Si_Al at the IrAl(110)/α-quartz SiO₂(0001) coincidence interface with O-terminated SiO₂, one solute per 1.27 nm² of interface, lattice-matched at 10:6 surface cells with a 0° twist, mismatch strain of 1.4% and -0.6% taken up by SiO₂
functional: r2SCAN
remark: not checked against measurements; an idealized interface, with no sites tried inside the SiO2; the partner has distorted; the host has moments that may be an artifact; the conductor would break within itself first; the fracture surfaces are metastable; the bare oxygen-rich face may have a lower form
ΔE_FS of a substitutional solute, bulk IrAl site to IrAl fracture surface (negative if bound): -1.87 eV